Calculated properties

We ran PBEsol on a (110) thin film of MnPt2Al (around 12 angstroms thick, outermost aluminum swapped out for gallium) and found that its magnetic moment is 1.1 μB/atom.
We ran PBEsol on the (10-10) MgIrGe surface [P-62m] (d_slab = 17.1 Å) and found that its surface energy γ is 1.7 J/m^2.
We ran HSE12s on a neutral Se-site vacancy (VSe) in a sheet of BiSeBr (supercell of 36 atoms) (remark: doubtful) and found that its VBM depth below vacuum is 6.2 eV.
We ran LDA on Al4GaN3As2 [P1] (remark: doubtful) and found that its CBM effective mass is 0.30 m_e.
When Al substituting for Zn in Y6RhZn [C2/m] (1 in 4) is calculated with PBEsol, the density of states N(E) averaged over approximately E_F ± 0.4 eV is 1.231 states/eV per atom.
We ran PET-OMat-S (machine-learned potential) on a neutral vanadium-site vacancy (v_V) in VCr4Al [F-43m] (pure-element reservoirs, 24-atom supercell) and found that its formation energy is 4.8 eV.
When Bi-site Se (SeBi) in Li2Ba2SbBi [P-6m2] (site fraction 1/4) is calculated with HSE06, the theoretical width of the largest electronic gap close to E_F is 1.237 eV and the theoretical electronic gap between occupied and empty levels is 0.000 eV.
When Sn-site Ga (GaSn) in MgTl2SnTe4 [I-42m] (site fraction 1/4) is calculated with r2SCAN, the energy of substitution is 0.3 eV.
We ran r²SCAN+rVV10 on Ni-site Mn (MnNi) in La2CoNiO6 [R-3] (site fraction 1/4) and found that its net μ_spin per cell is 13 Bohr magnetons and its largest on-site spin moment is 2.933 Bohr magnetons.
We ran PBEsol on Mn2HfWO8 [Cmmm] (remark: not the ground state) and found that its mean atomic volume is 11 Å³/atom.
When CrRhPt4 [Cm] is calculated with r2SCAN, the density of states N(E) averaged over approximately E_F ± 0.4 eV is 1.216 states/eV per atom, the spin polarisation near the Fermi level is 36.97 % and the largest on-site spin moment is 2.943 Bohr magnetons.
When Ti2Nb4Ni9 [Cm] is calculated with PBEsol, the formation enthalpy is -0.2 eV atom⁻¹.
When AgSbHF5 [I4mm] is calculated with HLE17, the CBM effective mass is 0.64 m_e.
When Cd-site In (InCd) in ThCd2 [P6/mmm] (doped with 8.33% indium) is calculated with r2SCAN, the density of states N(E) averaged over approximately E_F ± 0.4 eV is 0.720 states/eV per atom.
We ran sX-LDA on In5Sb2PS3 [Pmm2] and found that its theoretical bandgap is 0.4 eV.
We ran SevenNet-0+D3(BJ) (machine-learned potential) on Cd substituting for Zn in ZnC2O4 [P21/c] (1 in 4) and found that its energy of substitution is 0.4 eV.